Calculated properties

VCs3O3Se (space group P2_1/m, #11) / r²SCAN with spin–orbit coupling / SOC-induced valence-band spin splitting: 0.00 meV / α (VB spin splitting): 0.00 eV Å / conduction-band spin splitting: 0.00 meV / spin-splitting strength α in the conduction band: 0.00 eV Å
Ca4Pd2Ga3 (space group C2/m) / r2SCAN meta-GGA / width of the energy range where the principal components of Re ε differ in sign: 0.00 eV / mean ε2 over 800–2500 nm (interband only, no Drude term): 38